LAK with a full core hole on r2SCAN geometries run on amorphous InGaZnO4, O atom (neighbours Ga at 1.96 Å (which has 5 O), Zn at 1.96 Å (4 O), Ga at 2.02 Å (5 O), Zn at 2.09 Å (5 O)), defect-free, quenched sample 6, 1 eV broadening, energy scale calibrated to ZnO's measured peak (remark: such values missed their lab check; a learned potential made the glass) finished: O K-edge absorption onset at a cross section of 0.25 Mb = 532.29 eV, O K-edge XAS intensity-weighted average energy (IWAE, 528–548 eV) = 538.69 eV, O K-edge XAS peak position (1st of 2 peaks) = 535.1 eV, energy of the 2nd of 2 peaks in the O K-edge XANES = 539.4 eV
HSE06 on r2SCAN geometries run on amorphous oxide with a metal composition of In:Ga:Zn = 3:1:1, H atom (of a hydroxyl; nearest O at 0.972 and 2.93 Å; its O has In at 2.27 Å (which has 6 O), In at 2.28 Å (6 O), In at 2.62 Å (6 O)) at interstitial H (charge +1; as a hydroxyl; nearest metals In at 2.6 Å, In at 2.6 Å, In at 3.0 Å, Ga at 3.2 Å and In at 3.8 Å) (remark: such values missed their lab check, which had only other elements; a learned potential made the glass) finished: ²H quadrupole coupling C_Q (eQV_zz/h) = 0.292 MHz, EFG asymmetry parameter η = 0.05
ωB97M-V//ωB97X-D3(BJ) run on gaseous SOF4, name: thionyl tetrafluoride (remark: not checked against measurements) finished: vertical ionization energy = 13.27 eV, adiabatic ionisation energy = 12.16 eV, VDE of the anion = 4.49 eV
RPBE on r2SCAN geometries run on V2AlC (space group P6_3/mmc), vacancy-assisted Co migration, on the Al sublattice, in a pair with one Al vacancy (remark: the same calculation in r2SCAN missed its lab check; diffusion in real samples may be far faster) finished: activation energy of diffusion with equilibrium vacancies, referenced to bulk Al = 3.56 eV
r2SCAN run on polar orthorhombic (Pca2_1) ZrO2, Ca on 3.12% of cation sites, compensating O vacancies on 1.56% of O sites, uncompensated O vacancies on 1.56% of O sites, at zero stress, single quasirandom Zr31CaO62 supercell without domain walls, tensor axes: 1 long axis, 3 along P (P = 0 in fluorite) (remark: not checked against measurements) finished: piezoelectric charge coefficient (d33) = -2.1 pm/V, piezoelectric charge coefficient (d31) = -2.1 pm/V, piezoelectric charge coefficient (d32) = -3.1 pm/V, piezoelectric charge coefficient (d15) = -2.6 pm/V, piezoelectric charge coefficient (d24) = 9.2 pm/V, effective piezoelectric coefficient d33,f of a clamped film along c = -3.78 pm/V
ωB97M-V//ωB97X-D3(BJ) run on gaseous CrF4, name: chromium tetrafluoride (remark: not checked against measurements; unsure, as CCSD(T) disagrees) finished: vertical ionization energy = 12.62 eV, adiabatic ionisation energy = 12.22 eV
scalar-relativistic MP2 run on an isolated pair of neutral Fe and Mo atoms, lowest electronic state found, relative to the separate atoms (remark: not checked against measurements; far from CCSD(T), as second order isn't enough) finished: pair interaction energy at an interatomic distance of 1.2 Å = 26.42 eV, pair interaction energy at an interatomic distance of 1.8 Å = 1.893 eV, pair interaction energy at an interatomic distance of 2 Å = -5.377 eV
LAK run on LaPdSn (space group Pnma), r2SCAN-relaxed structure, b < a < c finished: ρ₀λ product along a (constant mean free path approximation) = 25.4 ×10⁻¹⁶ Ω m², ρλ along the b axis at constant λ = 14.5 ×10⁻¹⁶ Ω m², ρ₀λ product along c (constant mean free path approximation) = 26.4 ×10⁻¹⁶ Ω m², ρλ (constant λ, from direction-averaged σ) = 20.5 ×10⁻¹⁶ Ω m²
HSE06 (relaxed in HSE06) run on an interstitial N2 molecule in amorphous Ga2O3, at a site beside a void where it rests at charge 0 as an N2 molecule, with N bonded to no metal, and N bonded to no metal, Fermi level at the conduction band minimum, against N2 gas (remark: a learned potential made the glass; not checked against measurements; without dispersion; one site in one model) finished: energy of formation for charge state 0 = 1.51 eV
rev-vdW-DF2 on r2SCAN+rVV10 geometries run on amorphous Si30B8O72 (borosilicate glass, 4 B : 15 Si), reaction B-O + NH3 → B-NH2 + H-O of one molecule with one B-O bond, one typical site, d(B–O) = 1.36 Å, ∠B–O–Si = 125°, attacked B coordination 3 O, leaving O coordination 1 B + 1 Si (remark: not checked against measurements; the glass is a bond-switching model) finished: pre-reaction complex (PRC) formation energy from the free gas molecule and the empty glass host = -0.84 eV
HSE06 at r2SCAN's lattice run on HfZrO4 (space group Pc), H_{i}–Al_{Zr} pair, polar orthorhombic phase, Hf and Zr in alternate (001) planes, charge -2, C1 symmetry, local vibrational mode: the highest of 3 finished: harmonic frequency calculated in the 96-atom host supercell with one k-point = 1485 1/cm
transition-state theory on HSE06-D3(BJ)//r2SCAN+rVV10 run on a-SiO2 with an OH site density of 4.1 sites/nm², reaction O-H* + Ru(acac)3 → O-Ru(acac)2* + Hacac (Ru(acac)3 = tris(acetylacetonato)ruthenium) at a full inhibitor layer of acetic acid (bound by AcOH + OH* → C2H3O2* + H2O; 3.4 per nm²), supercell area 1.45 nm², p_gas = 10 Pa (remark: not checked against measurements; an unconfirmed saddle; crowded by its periodic images; one patch of a glass that a learned potential made; the slab has a lower form; with estimated vibrations) finished: activation energy for reaction out of the adsorbed state from the Arrhenius equation at 250 °C = 2.59 eV, log k (base 10, k in s⁻¹) for the surface reaction from the adsorbed state at 250 °C = -14.4
r2SCAN run on ZnO (space group P63mc), threading mixed (a+c) dislocation, Burgers vector 1/3⟨11-23⟩, line along [0001], glide plane (1-100), lowest core structure found, dipole array with cores 17 Å apart (remark: not checked against measurements; the lowest core is split in two, so its energy depends on the cell) finished: dislocation core energy per unit line length, r0 = b, averaged over two dissimilar cores = 1.009 eV/Å, E_core + Eel per unit length, mean of two different cores = 1.624 eV/Å
B2GP-PLYP-D3(BJ)//ωB97X-D3(BJ) run on gaseous SnCl4(PH3), name: tetrachloro(phosphine)tin (remark: not checked against measurements) finished: vertical ionization energy = 10.48 eV, EA_v = 1.29 eV, adiabatic electron affinity (AEA) = 2.41 eV, VDE of the anion = 3.47 eV
ωB97X-D3(BJ) run on an intermediate of the gas-phase protolysis Pt(MeCp)(CH3)3 + HI → Pt(MeCp)(CH3)2I + CH4, singlet, whose only reacting bonds are the old Pt-C and the new H-C finished: molar entropy at 298 K and 1 bar referenced to the isolated reactants = -149.7 J/(mol K), r_Pt–H (extra reactant–reactant bond) = 1.90 Å, Mayer bond order (MBO) of the additional Pt–H bond linking the reactants = 0.20, total Hirshfeld charge of the reactant 1 fragment = 0.63 e
r2SCAN+rVV10 run on hydrogen-passivated Ge(100)-2×1 surface with one hydrogen atom on each dimer atom, etch step (*Ge)2(*GeH)GeH + MeOH(g) → (*Ge)2(*GeH)Ge(OCH3) + H2(g) (MeOH replacing H), in-plane cell area of 1.28 nm² finished: dipole change Δμ per cell along the outward surface normal (TS minus starting surface) = 0.03 e Å, Hirshfeld partial charge on the reacting germanium in the transition state = 0.16 e, Hirshfeld partial charge on the reacting oxygen in the transition state = -0.16 e, change in supercell dipole along the outward surface normal, from the pre-reaction surface to the post-reaction surface free of gaseous products = -0.07 e Å
PBEsol + harmonic transition-state theory on rescaled r2SCAN geometries and vibrations run on Rh (space group Fm-3m), N_{i} diffusion, p(NH3) = p(H2) = 1 bar, assuming a dilute solution and no compound formation (remark: the same calculation in r2SCAN missed its lab check on diffusivities) finished: log₁₀[Φ/(atoms m⁻¹ s⁻¹)] at 100 °C = -28.4, log₁₀[Φ/(atoms m⁻¹ s⁻¹)] at 400 °C = -5.1, log₁₀[Φ/(atoms m⁻¹ s⁻¹)] at 800 °C = 5.9
PBEsol run on Y-substituted rutile TiO2 (24-f.u. supercell, 2 Y_Ti, 1 oxygen vacancy), lowest-energy arrangement identified, zero stress, space group P1, ideal rutile cell setting with a ≤ b (remark: not checked against measurements; the rutile cell can't hold a distortion that may lower it) finished: lattice constant a = 4.650 Å, unit-cell dimension b = 4.665 Å, unit-cell dimension c = 2.999 Å, V per formula unit = 32.50 Å3, largest departure of a unit-cell angle from 90° = 2.6 degrees
RPBE//r2SCAN+rVV10 run on otherwise H-covered 4H-SiC(000-1), reaction SiH2(g) → SiH2* (addition to dangling bonds; the Si atom bridges the two sites) at two neighbouring top atoms (bare C and bare C), surface supercell of 0.98 nm² (remark: not checked against measurements; a structure isn't fully relaxed) finished: energy change on going from the separated reactants to the product = -4.52 eV
LDA run on wurtzite AlN with Gd on 8.33% of the cation sites, (0001) film at +3% biaxial strain, one quasi-random Al44Gd4N48 cell (remark: the same calculation in r2SCAN+rVV10 missed its lab check) finished: electronic dielectric constant in the basal plane = 4.90, extraordinary component of the high-frequency dielectric tensor, E ∥ c = 5.07
transition-state theory with Eckart tunneling on PBE0-D3(BJ)//ωB97X-D3(BJ) run on the gas-phase protolysis SiH2Cl2 + N2H4 → SiH2ClNHNH2 + HCl (remark: the same calculation in ωB97M-V missed its lab check on rates) finished: log10 of the bimolecular rate constant in cm³/(molecule·s) at 100 °C (high-pressure limit) = -16.9, log10 of the bimolecular rate constant in cm³/(molecule·s) at 200 °C (high-pressure limit) = -16.3, log10 of the bimolecular rate constant in cm³/(molecule·s) at 300 °C (high-pressure limit) = -15.9, log10 of the bimolecular rate constant in cm³/(molecule·s) at 400 °C (high-pressure limit) = -15.6
RPBE//rev-vdW-DF2 run on elementary step CH3CCH* → CH2CCH* + H* at the Al/Sc-terminated (111) surface of Al3Sc (remark: not checked against measurements) finished: reaction energy relative to isolated adsorbed species, without coadsorbate interactions = 0.50 eV
r2SCAN+rVV10 run on H2S on C-type (bixbyite) Y2O3(111) after fluorination to 9.3 F per square nanometre, associative (non-dissociative) adsorption at 0.52 nm⁻² (remark: one of several forms of this termination; at best metastable, as a reacted form is lower in r2SCAN+rVV10) finished: shortest bond from adsorbate S to surface Y = 3.02 Å, largest change in sulfur-hydrogen bond length on adsorption = 0.004 Å
r2SCAN run on BN (space group F-43m), W migration by the interstitial mechanism, path: the lowest for long-range travel, charge +2 (remark: a rival form or path lies close; not checked against measurements) finished: ΔVm (> 0 if the migration barrier rises under compression) = -2.0 Å3, strain derivative of the migration barrier for biaxial strain in the (001) plane (tensile positive), minimum over orientations = 43 meV/%, strain derivative of the migration barrier for biaxial strain in the (001) plane (tensile positive), maximum over orientations = 94 meV/%, smallest signed change in migration barrier per unit tensile strain over all orientations, uniaxial stress along [110] = -21 meV/%, largest (most positive) strain coefficient of the migration energy among orientations, under uniaxial tension along [110] = 93 meV/%
HSE06 run on rutile SnO2 (space group P42/mnm), Zr on Sn's site, with the pure elements as reservoirs (remark: a hybrid suits this metal reservoir poorly; not checked against measurements) finished: defect formation energy E^f for a mid-gap Fermi level = -5.36 eV, favoured charge state with the Fermi energy at the middle of the band gap = 0.00 e, formation energy at the VBM for charge state 0 = -5.36 eV
HSE06 run on titanium adatom on free-standing single-layer phosphorene (remark: the same atoms are lower as another defect; the spin is unsure; such sites, shapes and spins missed their lab check) finished: spin magnetic moment per supercell, charge state -1 = 3 μ_B
rev-vdW-DF2//r2SCAN+rVV10 run on (0001) surface of ruthenium carrying 4.0 F per nm² on the terrace, etch step *RuO2 + *F → RuO2F(g) (the Ru is an adatom, and takes F from the terrace), cell area 1.01 nm² (remark: not checked against measurements; a lower path may exist; a structure isn't fully relaxed; the products lie above the transition state; the saddle covers only part of the step) finished: Ea from the initial state of the path = 0.26 eV
PBEsol run on the Σ11 (113)[1-10] symmetric tilt grain boundary in bcc Fe (remark: the same calculation in r2SCAN missed its lab check) finished: grain boundary energy per unit area = 1.779 J/m²
ωB97M-V//ωB97X-D3(BJ) run on the gas-phase dissociation MoCl2(CO)2 → MoCl2(CO) + CO (remark: not checked against measurements; a ground state's spin is unsure) finished: ΔE_diss(0 K) = 1.56 eV
PBEsol ΔSCF on r2SCAN+rVV10 geometries run on clean Cu(111), Al atom (bonded to 3 C, and to 3 Cu of the surface) of intact adsorbed AlMe3, θ = 1.14 nm⁻² (remark: its lab check passed, but had no case like this; its calibration, in a metal, may not carry over) finished: binding energy Eb of the aluminum 2p3/2 level with respect to the Fermi energy after calibration to one experimental line = 72.27 eV
harmonic transition-state theory on RPBE//rev-vdW-DF2 run on reaction MoH2Cp2* → MoH2(cyclo[CCHCHCHCH])(Cp)* + H* on Si-terminated Mo5Si3(110) (remark: the saddle has no imaginary mode on a rigid slab) finished: log10(k_rev/s⁻¹) at 300 °C, per site at unit coverages = 0.2, log10 of the reactive sticking coefficient at 300 °C = -13.6
HSE06 + transition-state theory with r2SCAN prefactors run on an O vacancy in amorphous In-Ga-Zn oxide (In:Ga:Zn = 4:2:3), 168-atom sample no. 4 (remark: a learned potential made the glass; not checked against measurements) finished: log10 of the defect diffusion coefficient in cm²/s for charge state +2 at 100 °C = -18.6, log10 of the defect diffusion coefficient in cm²/s for charge state +2 at 200 °C = -15.2, log10 of the defect diffusion coefficient in cm²/s for charge state +2 at 300 °C = -12.9, log10 of the defect diffusion coefficient in cm²/s for charge state +2 at 400 °C = -11.3